r²SCAN+rVV10 gives the etch step (*O)3Si(CH3) + H2O(g) → (*O)3Si(OH) + CH4(g) (H2O replacing CH3) on amorphous SiO<sub>2</sub> functionalized with Si-CH<sub>3</sub> at 4.1 groups per nm² (surface Si with pre-reaction bonds to O of 1.62, 1.64 and 1.67 Å and to C of 1.85 Å, of which the 1.85 Å one breaks, lateral cell area 1.45 nm²) (remark: may include the release of crowding strain; one patch of a glass that a learned potential made; one site of one small amorphous model) a slab HOMO energy vs. vacuum after reaction, with any gas-phase product removed of -7.23 eV, a lowest unoccupied eigenvalue of the reacted slab, referenced to the vacuum level, with no gas-phase products present of -1.11 eV and a shift in the out-of-plane dipole per cell relative to the pre-step surface (positive toward vacuum, after reaction and loss of any volatile product) of 0.02 e Å.